Calculated properties

Formula; Case; Theory; Remark; Quadrupole coupling C_Q of ¹⁷O [MHz]
a-InGaZnO (In:Ga:Zn = 1:1:4); "O atom (bonded to 2 Ga and 1 Zn; 3.30 Å from the defect) at an O vacancy holding one H (charge +1; as H on metal; the missing O was bonded to 1 In, 1 Ga and 2 Zn; nearest metals Ga at 1.9 Å, Zn at 2.0 Å, In at 2.5 Å, Zn at 2.6 Å and Zn at 3.3 Å)"; HSE06 on r2SCAN geometries; "such values missed their lab check; a learned potential made the glass"; 4.44
amorphous InGaZnO4 with a low mass density of 5.53 g cm⁻³; O atom (bonded to 2 Ga and 1 Zn at 1.87 to 1.97 Å), defect-free, quenched sample 3; HSE06 on r2SCAN geometries; "such values missed their lab check; a learned potential made the glass"; 4.94